Simulation summary

HSE06 run on Pt12In3Sb in P4/mmm finished: calculated E_g = 0.00 eV
r²SCAN run on Lu2Sc3S6 in C2/m finished: reflectance at a wavelength of 450 nm = 11 %, reflectance at a wavelength of 550 nm = 8 %, reflectance at a wavelength of 633 nm = 24 %, reflectance at a wavelength of 650 nm = 29 %
r2SCAN+rVV10 run on Cs2Ag2NpSe4 in C2/m finished: electron m* (∥ b) = 4.5 m0, m_e* (8° from a*) = 5.8 m0, effective mass of electrons at an angle of 8° to the crystallographic c axis = 14 m0
r²SCAN run on Cs2RbKV2O7 in C2/m, #12 finished: Bader volume averaged over Cs sites = 33.8 Å³, Bader volume averaged over Rb sites = 25.9 Å³, Bader volume averaged over K sites = 20.4 Å³, Bader volume averaged over V sites = 7.7 Å³, Bader volume averaged over O sites = 18.5 Å³